{"compound": "monoclinic C3 Ge1 Si8", "space_group": "Cm, No. 8", "system": "neutral carbon vacancy (VC) (site 2 of 3), supercell size: 36 atoms", "method": "DFT-PBE", "density of electronic states g(E) within roughly 0.4 eV on either side of the Fermi level [states/eV per atom]": 0.180}
{"compound": "monoclinic Ca2 Ir2 O5 S1", "space_group": "Cm, No. 8", "method": "DFT (r2SCAN)", "density of electronic states g(E) within roughly 0.4 eV on either side of the Fermi level [states/eV per atom]": 0.575, "largest atomic spin magnetic moment [Bohr magnetons]": 0.000}